Calculated properties

| formula | symmetry | theory | K_0 [GPa] |
|---|---|---|---|
| AlAs5Ga2In2 | R3m, #160 | SevenNet-l3i5 (machine-learned potential) | 55 |